DFT results

formula, space group, system, theory, result
4H-SiC, "P63mc, hexagonal", "complex formed by the C self-interstitial and a vanadium-on-Si substitution, polytype 4H, total charge Q = 0, local symmetry Cs", PBEsol at r2SCAN's lattice, C-C bond distance at the defect site 1.364 Å
adsorbate-free Mo(110), -, "C atom (bonded to 2 C and Si, and to Mo of the surface) of intact adsorbed SiPh(OMe)3, surface concentration Γ = 0.65 nm⁻²", r2SCAN+rVV10, bond distance R(C–C) 1.47 Å; carbon–silicon bond length 1.80 Å; C–Mo bond length to the surface 2.17 Å; perpendicular height above the outermost heavy atom of the adsorbate-free substrate 2.3 Å